compound; symmetry; functional; result
La₃BiTe₂; P-3m1; r²SCAN+rVV10; "⟨q_Bader⟩(La) 1.52 e; ⟨q_Bader⟩(Bi) -1.62 e; ⟨q_Bader⟩(Te) -1.47 e"
Cr₂MnFeN; P4/mmm; DFT (r2SCAN); "NN Fe–N separation 1.93 angstrom; NN Cr–N separation 1.94 angstrom; NN Cr–Mn separation 2.73 angstrom"